DFT-r2SCAN predicts that Pt<sub>3</sub>Sn<sub>2</sub>Ge<sub>2</sub> (space group C2/m, no. 12) has a heat of formation of -0.4 eV/atom.

DFT-r2SCAN gives Rb<sub>3</sub>LaF<sub>7</sub> (space group Cm, no. 8) a heat of formation of -3.2 eV/atom.

DFT-r2SCAN gives TiPtP (space group P-62m) a heat of formation of -1.0 eV/atom.

r2SCAN+rVV10 gives Rb<sub>2</sub>CdPH (space group P2<sub>1</sub>/m, no. 11) a heat of formation of -0.4 eV/atom.

DFT-r2SCAN gives Ca<sub>2</sub>PtAu<sub>3</sub>Ga<sub>4</sub> (space group P-4m2, no. 115) a heat of formation of -0.7 eV/atom.

DFT-r2SCAN gives Sc<sub>2</sub>H (space group Pna2<sub>1</sub>, no. 33) a heat of formation of -0.4 eV/atom.

r2SCAN+U predicts that CuTaO3F (space group P-1) has a heat of formation of -2.5 eV/atom.

DFT-r2SCAN gives Ba3Sc2UO9 (space group P-3m1) a heat of formation of -3.5 eV/atom.